At the GGA-PBEsol level, SnMgAg [I4mm] (lattice parameters set to AgInSn values) shows a ρλ figure of merit for c-axis transport of 10.49 10⁻¹⁶ Ω m².
According to GGA-PBEsol, Au$_2$PtTi [P4/mmm] (remark: doubtful: two programs disagree under PBEsol) has a ρλ figure of merit for c-axis transport of 14.15 10⁻¹⁶ Ω m².
At the GGA-PBEsol level, ZrSc$_3$ [P4/mmm] (remark: doubtful) shows a ρλ figure of merit for c-axis transport of 11.38 10⁻¹⁶ Ω m².
At the r²SCAN level, Ga$_2$PdSc$_3$ [P4/mmm] shows a ρλ figure of merit for c-axis transport of 26.47 10⁻¹⁶ Ω m².
According to GGA-PBEsol, Ba2Zn2SnAs [P-6m2] (on the lattice of Ba2Au2SnAs) has a ρλ figure of merit for c-axis transport of 119.5 10⁻¹⁶ Ω m².
At the GGA-PBEsol level, MgBaSi$_3$ [I-4m2] shows a ρλ figure of merit for c-axis transport of 19.61 10⁻¹⁶ Ω m².
At the r²SCAN level, AgYLaSr [P4mm] (lattice parameters set to CaLaYAg values) shows a ρλ figure of merit for c-axis transport of 29.11 10⁻¹⁶ Ω m².
At the GGA-PBEsol level, Cu$_3$Zn$_2$Ge [R-3m] (lattice parameters set to Mg$_2$Cu$_3$Ge values) shows a ρλ figure of merit for c-axis transport of 10.84 10⁻¹⁶ Ω m².
According to GGA-PBEsol, Zn2ScPd3 [P4/mmm] (on the lattice of Mg2ScPd3) has a ρλ figure of merit for c-axis transport of 9.535 10⁻¹⁶ Ω m².
At the r²SCAN level, Zn$_2$Pd$_2$Ca [I4/mmm] shows a ρλ figure of merit for c-axis transport of 21.70 10⁻¹⁶ Ω m².
At the r²SCAN level, AlW$_2$ [I4/mcm] shows a ρλ figure of merit for c-axis transport of 8.742 10⁻¹⁶ Ω m².
At the r²SCAN level, WN [Pm-3m] (-1% biaxial strain in the (001) plane) shows a ρλ figure of merit for c-axis transport of 11.73 10⁻¹⁶ Ω m², an energy difference ΔE with respect to the unstrained lattice of 6.813 meV atom⁻¹ and a half-trace of the in-plane stress tensor (compression negative) of -9.806 GPa.
At the WC level, ordered Al$_{0.5}$Ga$_{0.5}$ [P-6m2] shows a ρλ figure of merit for c-axis transport of 4.165 10⁻¹⁶ Ω m².
According to r²SCAN, Cd$_5$Mg [P-62m] has a ρλ figure of merit for c-axis transport of 10.58 10⁻¹⁶ Ω m².
According to r²SCAN, AlHf$_4$P [I422] has a ρλ figure of merit for c-axis transport of 17.77 10⁻¹⁶ Ω m².
At the r²SCAN level, Pt$_3$MoMg$_2$ [P4/mmm] shows a ρλ figure of merit for c-axis transport of 16.83 10⁻¹⁶ Ω m².
According to GGA-PBEsol, La2PtCuGe2 [P-6m2] (remark: doubtful) has a ρλ figure of merit for c-axis transport of 63.99 10⁻¹⁶ Ω m².
At the GGA-PBEsol level, CaLaSi$_4$ [P6/mmm] shows a ρλ figure of merit for c-axis transport of 26.96 10⁻¹⁶ Ω m².
According to r²SCAN+rVV10, Cu$_2$NiPt [I4/mmm] has a ρλ figure of merit for c-axis transport of 9.691 10⁻¹⁶ Ω m² and an E − E(P4/mmm) of 5.12 meV atom⁻¹.
At the r²SCAN level, RhIn [P63/mmc] (on the lattice of PdIn) shows a ρλ figure of merit for c-axis transport of 19.77 10⁻¹⁶ Ω m².
According to r²SCAN, AgAu$_2$Y$_3$ [P4/mmm] has a ρλ figure of merit for c-axis transport of 13.35 10⁻¹⁶ Ω m².
At the GGA-PBEsol level, IrLaGe [P6$_3$/mmc] shows a ρλ figure of merit for c-axis transport of 14.82 10⁻¹⁶ Ω m², a G$_{VRH}$ of 24.20 GPa, a Young's modulus (Voigt–Reuss–Hill average) of 67.60 GPa, an elastic stiffness c11 of 177.3 GPa, an elastic stiffness c12 of 148.9 GPa and an elastic stiffness c13 of 79.75 GPa.
According to r²SCAN, Rh$_3$Y$_2$Ge [R-3m] has a ρλ figure of merit for c-axis transport of 8.250 10⁻¹⁶ Ω m².
At the r²SCAN level, Sn$_2$AgMgSr [I-4m2] shows a ρλ figure of merit for c-axis transport of 34.49 10⁻¹⁶ Ω m².
According to GGA-PBEsol, NiCaGe [P4/nmm] has a ρλ figure of merit for c-axis transport of 25.73 10⁻¹⁶ Ω m².
At the r²SCAN level, NbO [Pm-3m] (uniaxial [111] strain of +0.5%) shows a ρλ figure of merit for c-axis transport of 11.35 10⁻¹⁶ Ω m², an energy difference ΔE with respect to the unstrained lattice of 0.301 meV atom⁻¹ and a longitudinal stress in uniaxial tension (+) or compression (−) of 1.555 GPa.
At the r²SCAN level, CaGe$_2$Zn$_2$ [I4/mmm] (lattice parameters set to CaCu$_2$Zn$_2$ values) shows a ρλ figure of merit for c-axis transport of 25.99 10⁻¹⁶ Ω m².
At the r²SCAN level, ZnPtPd2 [P4/mmm] shows a ρλ figure of merit for c-axis transport of 6.301 10⁻¹⁶ Ω m².
According to r²SCAN, SnLa$_2$CaO [P4/mmm] has a ρλ figure of merit for c-axis transport of 14.49 10⁻¹⁶ Ω m².
At the GGA-PBEsol level, WHfGe2Si2 [No. 99] (using the NbWGe2Si2 cell parameters) shows a ρλ figure of merit for c-axis transport of 21.63 10⁻¹⁶ Ω m².
According to GGA-PBEsol, CaNi2Ge2 [I4/mmm] has a ρλ figure of merit for c-axis transport of 11.35 10⁻¹⁶ Ω m².
At the r²SCAN level, Y4AgZn [P4/mmm] shows a ρλ figure of merit for c-axis transport of 26.03 10⁻¹⁶ Ω m².